DFT results

Calculations on ZrRu3Si2 (P6/mmm, #191) with r²SCAN (remark: without LO-TO splitting) yield a highest-frequency Γ mode without LO–TO splitting of 481 cm⁻¹. Calculations on RbPBr6 (C2/m, #12) with TPSSh yield a calculated Eg^dir of 1.516 eV.